Within PET-OMAD-S (machine-learned potential), orthorhombic RbNaAuAs in Ama2, orthorhombic is found to have an energy of formation of -0.40 eV/atom. cubic NaRbTe in F-43m, cubic was studied in r2SCAN, where its energy of formation equals -1.07 eV/atom. rhombohedral InGa4As4Sb in R3m, rhombohedral was studied in PBEsol, where its energy of formation equals -0.20 eV/atom. Within r2SCAN, ZnSnP2 in P-4m2 is found to have an energy of formation of -0.27 eV/atom. Experiment gives ZnSnP2 (I-42d) a formation enthalpy of -86.6 kJ/mol, or -0.224 eV/atom. Hf2Co in I4/mcm was studied in HSE06, where its energy of formation equals -0.07 eV/atom. Within HSE06, rhombohedral Sc2OS in R-3m, rhombohedral (remark: doubtful: it includes the strain energy of another functional's geometry) is found to have an energy of formation of -2.38 eV/atom. Within optPBE-vdW, cubic Mg2LuAg in F-43m, cubic is found to have an energy of formation of -0.13 eV/atom. monoclinic Sr2ZrSnO6 in Pm, monoclinic was studied in SevenNet-0 (machine-learned potential), where its energy of formation equals -2.67 eV/atom. monoclinic Ge6Se5Te in C2/m, monoclinic was studied in r2SCAN, where its energy of formation equals -0.10 eV/atom. Within MS-PBEl, rhombohedral Hf3PtS7Te in R3m, rhombohedral is found to have an energy of formation of -1.07 eV/atom. HfNb3Ru2Zn2 in I4mm was studied in r²SCAN+SOC, where its energy of formation equals -0.18 eV/atom. In4GaN5 in Immm was studied in r²SCAN+D3(BJ)-ATM, where its energy of formation equals 0.01 eV/atom. Within LDA, tetragonal AlNiCu4 in P4/mmm, tetragonal (remark: doubtful: it relaxed to a cell whose proportions differ from the given one's by over 8%) is found to have an energy of formation of -0.07 eV/atom. orthorhombic LuMoN3 in Cmcm, orthorhombic was studied in PET-OMAD-S (machine-learned potential), where its energy of formation equals -0.80 eV/atom. Within SCAN, rhombohedral Hf2TaCN in R3m, rhombohedral (remark: doubtful: it includes the strain energy of another functional's geometry) is found to have an energy of formation of -1.14 eV/atom. CuAl4Si in R-3m was studied in r2SCAN, where its energy of formation equals -0.04 eV/atom. monoclinic Ba2SrMg2P4 in C2/m, monoclinic was studied in GAM, where its energy of formation equals -0.53 eV/atom. Within r2SCAN, orthorhombic BaAl2S2Se2 in Cccm, orthorhombic is found to have an energy of formation of -1.64 eV/atom. K2RuBr6 in Fm-3m was studied in r2SCAN, where its energy of formation equals -1.25 eV/atom. trigonal BaSr2NiSi2O8 in P-3m1, trigonal was studied in r²SCAN+rVV10, where its energy of formation equals -3.03 eV/atom. Within PET-OMat-S (machine-learned potential), tetragonal CoAlGe in P4/nmm, tetragonal is found to have an energy of formation of -0.34 eV/atom. monoclinic Si2SO3 in C2, monoclinic was studied in RPA@r²SCAN, where its energy of formation equals -2.44 eV/atom. monoclinic Te2SeSO8 in Cm, monoclinic was studied in MACE-MPA-0 (machine-learned potential), where its energy of formation equals -1.15 eV/atom. Within HSE06, YPdAs in P-6m2 (remark: doubtful: it includes the strain energy of another functional's geometry) is found to have an energy of formation of -1.40 eV/atom.